DFT results

* amorphous InGaZnO4, O atom (bonded to 1 In, 1 Ga and 1 Zn; 3.01 Å from the defect) at an O vacancy (charge 0; the missing O was bonded to 3 In and 1 Ga; nearest metals Ga at 1.4 Å, In at 1.9 Å, In at 2.2 Å, In at 2.6 Å and Ga at 3.4 Å): HSE06 on r2SCAN geometries (remark: such values missed their lab check; a learned potential made the glass) ¹⁷O quadrupole coupling C_Q (eQV_zz/h) 6.09 MHz